Calculated properties

When the Al_Cu–Mn_Cu defect pair in copper (space group Fm-3m, cubic) (supercell of 108 sites, pair distance 4.40 Å, ideal sites 4.37 Å apart, 2 shared host neighbours) is calculated with r²SCAN, the μ(Al) is 0.00 μB and the μ(Mn) is 3.92 μB. We ran r²SCAN on Al on N's site in Ti2N (space group P42/mnm) and found that its μ(Al) is 0.0 μB, its defect relaxation volume is 19.7 Å^3 and its closest Al-Ti contact is 2.32 Å.